Computed values

α-quartz SiO2, oxygen-site sulfur, charge state +1, C1 symmetry; HSE06 at r²SCAN's lattice; mean distance from S to 2 Si neighbours (for the defect's S): 2.176 Å